{"compound": "C2H8AtN", "space_group": "C2/m", "method": "r2SCAN+D4", "mean electron mass [electron masses]": 0.69}
{"compound": "HfIn₂MgO₆", "space_group": "R3̄", "system": "-1% uniaxial strain along [1-100]", "method": "DFT (r2SCAN)", "mean electron mass [electron masses]": 0.35}
{"compound": "C₁₀H₉N₃", "space_group": "P1̄", "method": "rVV10", "remark": "doubtful", "mean electron mass [electron masses]": 5.08}
{"compound": "Zn₂CaO₃", "space_group": "I4̄m2", "method": "DFT (PBEsol)", "mean electron mass [electron masses]": 0.26}
{"compound": "Ag₅Se₂Cl", "space_group": "C2/m", "system": "+2.4% biaxial strain in the (001) plane", "method": "vdW-DF-C09", "mean electron mass [electron masses]": 0.20}
{"compound": "YAB (Al₃YB₄O₁₂)", "system": "at 16 GPa", "method": "DFT (PBEsol)", "mean electron mass [electron masses]": 1.67}
{"compound": "TaCs₄Sb₃N₈", "space_group": "P4̄", "method": "DFT (r2SCAN)", "remark": "doubtful", "mean electron mass [electron masses]": 0.78}
{"compound": "weberite-type NbLa₃O₇", "space_group": "Pnma", "method": "optPBE-vdW", "remark": "doubtful", "mean electron mass [electron masses]": 1.59}
{"compound": "AlWO₄", "space_group": "C2/m", "method": "DFT (r2SCAN)", "remark": "doubtful", "mean electron mass [electron masses]": 3.58}
{"compound": "TaTl₂SBr₅", "space_group": "I4mm", "method": "EV93", "mean electron mass [electron masses]": 1.26}
{"compound": "ZrCa₂O₄", "space_group": "I4/mmm", "method": "MGGAC", "remark": "doubtful", "mean electron mass [electron masses]": 0.56}
{"compound": "CdLi₂GeTe₄", "space_group": "I4̄2m", "method": "GAM", "mean electron mass [electron masses]": 0.14}